Simulation summary

[MACE-MPA-0+D3(BJ) (machine-learned potential)] TiSnS4 (P3m1), at 1.5 GPa: volume = 20.0 Å³ per atom